First-principles data

formula & symmetry & case & theory & remark & result \\
\hline
perovskite manganese titanate & - & (001)-oriented surface, 10.2 Å slab & SOGGA & not the ground state; doubtful: it includes the strain energy of another functional's geometry & surface energy per unit area 1.08 J m-2 \\
ThPdPb & F-43m & neutral Pd vacancy, 24-atom cell, from the pure elements & DFT (r2SCAN) & - & formation enthalpy 1.94 eV \\
Y4CoCu3 & Pmm2 & - & DFT-PBEsol & - & mean density of states in a window of roughly ±0.4 eV centred on E$_{F}$ 0.829 states/eV per atom \\
tetragonal ZrCo$_{4}$Ge$_{6}$ & I-42m, No. 121 & (001)-oriented surface, 12.8 Å slab & DFT (LDA) & doubtful: it includes the strain energy of another functional's geometry & surface energy per unit area 1.72 J m-2 \\
tetragonal LaSc$_{2}$Ni & P4/mmm, No. 123 & (110)-oriented surface, 9.2 Å slab & DFT-PBEsol & - & work function 3.22 eV \\
trigonal IrSF & P3m1, No. 156 & sheet, 1 ML & r2SCAN+D3(BJ) & - & ⟨d$_{NN}$⟩ 2.247 Å; vertical height h between the lowest and highest atoms 2.318 Å; unit-cell edge length a 3.342 Å \\
orthorhombic PbCd$_{3}$SSe$_{3}$ & Pmm2, No. 25 & - & OFR2 & - & calculated widest gap in the density of states around E$_{F}$ 0.984 eV; calculated gap between the highest occupied and lowest unoccupied levels 0.984 eV \\
monoclinic Nb$_{3}$SnS$_{8}$ & Cm, No. 8 & - & rev-vdW-DF2 & - & atomic volume 20.0 Å³ per atom \\
BaPdP & P63/mmc & (11-20) surface, 10.4 Å film & HISS+SOC & - & work function 3.16 eV \\
hexagonal HfNi$_{6}$Si$_{6}$ & P6/mmm, No. 191 & - & SevenNet-0 (machine-learned potential) & - & incompressibility 180 GPa \\
CaMgGa2Al & I-4m2 & (100) surface, 4.2 Å film & PET-OMat-S (machine-learned potential) & - & surface energy per unit area 0.77 J m-2 \\
tetragonal ZrAu$_{2}$ & I4/mmm, No. 139 & (100)-oriented surface, 8.9 Å slab & BEEF-vdW & - & mean density of states in a window of roughly ±0.2 eV centred on E$_{F}$ 0.694 states/eV per atom \\